InGaZnO4 (amorphous, low density, 5.24 g/cm³), O atom (bonded to 1 In and 2 Zn; 3.32 Å from the defect) at interstitial H (charge +1; as a hydroxyl; nearest metals Zn at 2.5 Å, Zn at 2.6 Å, Zn at 2.6 Å, In at 2.7 Å and In at 3.2 Å) | LAK on r2SCAN geometries (remark: such values missed their lab check; a learned potential made the glass; includes a lasting rearrangement of the glass) | electric quadrupole coupling constant C_Q of the O-17 nucleus: 4.56 MHz